Na3Sr3P2Sb (space group P-62m) by PET-OMat-S (machine-learned potential) => K0 34 GPa
In3Al2P4Sb (space group R3m) by DFT (PBEsol) => K0 67 GPa
Zn2LiNaK2O4 (space group Cm) by DFT (PBEsol) => K0 37 GPa
Si3Ge2Sn (space group I-4m2) by vdW-DF3-opt2 => K0 70 GPa